First-principles data

[r2SCAN+rVV10] ML PtS2/Pt(111) interface: work of adhesion W_adh for rigid separation = 1.60 J m-2, monolayer–substrate separation = 2.18 Å, contact work function = 5.85 eV, shift of the vacuum level caused by the 2D overlayer = -0.438 eV
[r2SCAN+rVV10] Cu(111) (Fm-3m)/Ca2SiO4(110) (Pnma) junction (remark: this method failed a lab check: work of separation): ideal work of separation (W_sep) = 0.297 J m-2
[r2SCAN+rVV10 with HSE06 band edges] AlWO4(20-1) (C2/m)/Sr2TiO4(110) (I4/mmm) junction: barrier height for holes going from AlWO4 to Sr2TiO4 = 0.171 eV, barrier height for electrons going from Sr2TiO4 to AlWO4 = -1.03 eV
[r2SCAN+rVV10 with HSE06 band edges] BN(0001) (P63/mmc)/ZnTiO3(0001) (R-3) junction: barrier height for holes going from BN to ZnTiO3 = -0.502 eV, barrier height for electrons going from ZnTiO3 to BN = 0.254 eV
[HSE06 with spin–orbit coupling] InAlAs (In fraction 0.5625)–InGaAs (In fraction 0.5) heterointerface on InP(001): barrier height for electrons going from In0.5625Al0.4375As to In0.5Ga0.5As = -0.408 eV, barrier height for holes going from In0.5625Al0.4375As to In0.5Ga0.5As = -0.233 eV, theoretical bandgap of In0.5625Al0.4375As = 1.29 eV, theoretical bandgap of In0.5Ga0.5As = 0.652 eV
[HSE06] Ba3 Hf2 O7 in I4/mmm, no. 139: theoretical bandgap = 5.2 eV
[r2SCAN] a-BeO/4H-SiC insulator-semiconductor interface (remark: a learned potential made the glass): density of the dielectric = 2.38 g/cc, relative permittivity of the insulating film at optical frequencies = 2.65
[r2SCAN] Cu1 Sc1 Se2 in C2/m, no. 12: mass density = 5.33 g/cc, energy relative to competing phases = -2 meV atom⁻¹, cohesive energy = 4.54 eV/atom; vs expt.: Cu1 Sc1 Se2 (trigonal, P-3): density 5.39 g/cm³ (X-ray)
[r2SCAN] Cu1 Sc1 Sr1 Te3 in Cmcm, no. 63: volume per atom = 28 A^3/atom
[r2SCAN] Ga4SiO8 in C2/m, (10-1) surface: E_surf = 1.1 J m-2
[r2SCAN+rVV10 with HSE06 band edges] Cu(111) (Fm-3m) contact to MnO(100) (Fm-3m) (remark: this method failed a lab check: a barrier's change between two metals on one substrate): electron Schottky barrier = 1.32 eV, hole Schottky barrier = 1.69 eV
[r2SCAN+rVV10] Hf(0001) (P63/mmc)/CoSn2(100) (I4/mcm) junction: ideal work of separation (W_sep) = 2.53 J m-2, shortest distance across the interface = 2.85 Å, work function of Hf minus that of CoSn2 = 0.247 eV
[r2SCAN+rVV10] Hf(0001) (P63/mmc)/Co2MnSn(111) (Fm-3m) junction: ideal work of separation (W_sep) = 5.09 J m-2, shortest distance across the interface = 2.26 Å, work function of Hf minus that of Co2MnSn = 0.528 eV
[r2SCAN+rVV10 with HSE06 band edges] CaMgC2O6(21-34) (R-3)/InS(010) (Pnnm) junction: barrier height for holes going from CaMgC2O6 to InS = -2.29 eV, barrier height for electrons going from InS to CaMgC2O6 = 3.02 eV
[r2SCAN+rVV10] I-42m Ag2ZnSnS4(001) on F-43m BP(110): ideal work of separation (W_sep) = 0.565 J m-2, shortest distance across the interface = 2.34 Å, interface dipole Δ = 0.0106 eV
[r2SCAN+rVV10] Pnnm InS(100) on Fd-3m Si(110), fit 3: ideal work of separation (W_sep) = 1.11 J m-2, shortest distance across the interface = 2.14 Å, interface dipole Δ = 0.449 eV
[r2SCAN+rVV10 with HSE06 band edges] R3m MoS2(0001) on Fd-3m ZnAl2O4(111): barrier height for holes going from MoS2 to ZnAl2O4 = 0.270 eV, barrier height for electrons going from ZnAl2O4 to MoS2 = -4.36 eV
[r2SCAN+rVV10] TaSb2(20-1) (C2/m)/Bi2O3(010) (P21/c) junction: shortest distance across the interface = 1.78 Å, interface dipole Δ = 1.13 eV
[r2SCAN+rVV10] CsICl2(01-12) (R-3m)/Cu2HgSiTe4(103) (I-42m) junction: ideal work of separation (W_sep) = 0.546 J m-2, shortest distance across the interface = 2.09 Å, interface dipole Δ = 0.0853 eV
[r2SCAN+rVV10] As(0001) (R-3m)/MgBr2(0001) (P-3m1) junction (remark: this method failed a lab check: work of separation): ideal work of separation (W_sep) = 0.233 J m-2
[r2SCAN+rVV10 with HSE06 band edges] ML ZrSe2/HfTe2 interface (remark: this method failed a lab check: a barrier's change between two contacts, against spectra): electron Schottky barrier = 0.241 eV, hole Schottky barrier = 0.801 eV
[r2SCAN+rVV10] Co(110) (Fm-3m)/AlSb(110) (F-43m) junction (remark: this method failed a lab check: work of separation): ideal work of separation (W_sep) = 2.69 J m-2
[r2SCAN+rVV10 with HSE06 band edges] CsPbBr3(100) (Pm-3m)/NaBr(100) (Fm-3m) junction: barrier height for holes going from CsPbBr3 to NaBr = 2.10 eV, barrier height for electrons going from NaBr to CsPbBr3 = -2.21 eV
[r2SCAN+rVV10 with HSE06 band edges] Se(10-10) (P3121)/AlSb(111)A (F-43m) junction, coincidence cell 2: barrier height for holes going from Se to AlSb = -0.257 eV, barrier height for electrons going from AlSb to Se = -0.236 eV
[r2SCAN+rVV10 with HSE06 band edges] Pmn21 Ag3PS4(100) on F-43m BAs(110), fit 2: barrier height for holes going from Ag3PS4 to BAs = -1.06 eV, barrier height for electrons going from BAs to Ag3PS4 = -0.522 eV
[r2SCAN] Mn4FeGa in C2/m: theoretical bandgap = 0.0 eV
[r2SCAN+rVV10] Co2MnAl(100) (Fm-3m)/Sb(01-15) (R-3m) junction: ideal work of separation (W_sep) = 2.20 J m-2, shortest distance across the interface = 2.42 Å, work function of Co2MnAl minus that of Sb = 0.200 eV
[r2SCAN+rVV10] Pd(111) on CaO(001) (remark: this method failed a lab check: a work of adhesion's change between two substrates): separation work = 1.20 J m-2, W_adh (upper limit 2 × metal surface energy) = 1.20 J m-2, contact angle θ = 111 deg
[r2SCAN+rVV10] V6Si5(011) (Ibam)/TaB(111) (Cmcm) junction, coincidence cell 2: ideal work of separation (W_sep) = 4.43 J m-2, shortest distance across the interface = 2.01 Å, work function of V6Si5 minus that of TaB = -0.451 eV
[r2SCAN+rVV10 with HSE06 band edges] Fm-3m Pd(100) on F-43m SiC(100) (remark: this method failed a lab check: a barrier's change between two metals on one substrate): electron Schottky barrier = 0.614 eV, hole Schottky barrier = 1.61 eV; vs expt.: Pd on SiC (6H): Schottky barrier for electrons 1.25 eV ((0001) face, n-type, laterally homogeneous, image-force lowering not corrected, BEEM)
[r2SCAN+rVV10] Pt3Ge2(001) (Pnma)/CaCrO4(100) (I41/amd) junction: shortest distance across the interface = 1.88 Å, interface dipole Δ = -0.445 eV
[r2SCAN+rVV10 with HSE06 band edges] NdPt2(111) (Fd-3m) contact to AlN(11-20) (P63mc) (remark: this method failed a lab check: a barrier's change between two metals on one substrate; 4f levels left out): electron Schottky barrier = 2.53 eV, hole Schottky barrier = 3.11 eV